* monoclinic ZrO2 (P2_1/c), N in an interstitial position (N_i), 0 charge state, S = 1/2, symmetry close to C1: r2SCAN on HSE06 geometries (remark: this charge is never the stable one) spin population summed over all N atoms 0.68 electrons, spin population summed over all O atoms 0.33 electrons, spin population summed over all Zr atoms -0.01 electrons
* beta-Si3N4 (P6_3/m), substitutional S on the N site (S_N), net charge -2, electron spin 1/2, host N site with 3 bonds to Si averaging 1.74 Å, symmetry close to C1: DD-PBE0 on HSE06 geometries (remark: this charge is never the stable one) spin population summed over all N atoms 0.23 electrons, spin population summed over all S atoms 0.14 electrons, spin population summed over all Si atoms 0.63 electrons
* sinoite (Si2N2O), silicon–oxygen divacancy (v_Si–v_O), -3 charge state, S = 1/2, symmetry close to C1: HSE06 spin population summed over all N atoms 0.27 electrons, spin population summed over all O atoms 0.02 electrons, spin population summed over all Si atoms 0.71 electrons